Calculated properties

Compound, Symmetry, Theory, Result
Ba3SrNiO5, P4/nmm, "r2SCAN+U, with HSE06's ε∞", highest Γ-point phonon frequency including LO–TO splitting 582 cm-1; negative-permittivity bandwidth in the 30–330 cm⁻¹ range 159 cm-1
BaSr3Mn4O12, R-3m, "r2SCAN, with HSE06's ε∞", highest Γ-point phonon frequency including LO–TO splitting 772 cm-1; highest principal index of refraction 2.75
NdGdO3, Pna21, "r2SCAN, with HSE06's ε∞", highest Γ-point phonon frequency including LO–TO splitting 593 cm-1
Na4MgFe3(PO4)4, P-1, "r2SCAN+U, with HSE06's ε∞", highest Γ-point phonon frequency including LO–TO splitting 1161 cm-1; inverse effective dielectric constant (1/ε_∞ − 1/ε_0) 0.275
SrW2O6, C2/m, "r2SCAN+U, with HSE06's ε∞", highest Γ-point phonon frequency including LO–TO splitting 772 cm-1; static birefringence Δn(0) 1.32
Gd2CuTiO6, P21/m, "r2SCAN+U, with HSE06's ε∞", highest Γ-point phonon frequency including LO–TO splitting 735 cm-1; highest principal index of refraction 2.24
Ba6SrNi2O9, I4mm, "r2SCAN+U, with PBEsol+U's ε∞", highest Γ-point phonon frequency including LO–TO splitting 581 cm-1; negative-permittivity bandwidth in the 30–330 cm⁻¹ range 139 cm-1
Fe4B6O13, I-42m, "r2SCAN+U, with HSE06's ε∞", highest Γ-point phonon frequency including LO–TO splitting 1165 cm-1; negative-permittivity bandwidth in the 770–1250 cm⁻¹ range 196 cm-1